Within PBEsol+D3, HgLi<sub>2</sub>S<sub>2</sub>Se<sub>2</sub>Si (Fmm2, no. 42) is found to have a calculated bandgap of 1.51 eV. Within DFT-r2SCAN, FeNi<sub>4</sub>Pt<sub>4</sub> (I4/mmm, no. 139) is found to have a calculated bandgap of 0.00 eV.